Calculated properties

We ran HSE06 on r²SCAN geometries on an O atom (bonded to 1 In, 1 Ga and 2 Zn; 3.68 Å from the defect) at interstitial H (charge -1; as a hydroxyl; nearest metals Zn at 2.5 Å, Ga at 2.7 Å, In at 2.9 Å, Ga at 3.3 Å and Ga at 3.6 Å) in low-density amorphous InGaZnO<sub>4</sub> (5.24 g/cm³) (remark: such values missed their lab check; a learned potential made the glass; metals trap two of the electrons, and in HSE06 such forms are almost never as stable as charge +1; includes a lasting rearrangement of the glass) and found that its ¹⁷O quadrupolar coupling constant C_Q is 3.25 MHz.